| formula | symmetry | theory | formation energy [eV per atom] | expt. |
|---|---|---|---|---|
| Cu₂Ti | No. 191 | DFT (r2SCAN) | 0.4 | - |
| wurtzite AlN | P63mc | DFT (r2SCAN) | -1.6 | formation enthalpy = -318.6 kJ/mol (hexagonal) |
| AgPbOBr | P4/nmm | HSE06+D3 | -0.7 | - |
| G-phase Al₁₂Mn | - | DFT (r2SCAN) | -0.1 | - |
| NbFeMn₂O₆ | No. 146 | r2SCAN+U | -2.3 | - |
| Ir3Te2Se6 | R-3 | DFT (PBEsol) | -0.3 | - |